Calculated properties

SrLaAgH6 [I4mm] by r²SCANh => calculated least direct gap 2.05 eV, density 5.22 g/cm³, energy above competing phases 73 meV/atom
Be$_2$PdS$_3$ [P$\bar{4}$m2] by HSEsol => calculated least direct gap 2.10 eV, density 3.96 g/cm³, energy above competing phases 5 meV/atom
cryolite-type Na$_3$TiF$_6$ by r²SCAN+U => calculated least direct gap 2.07 eV
Ni2PdF6 [P42/mnm] by hybrid DFT (HSE06) => calculated least direct gap 3.94 eV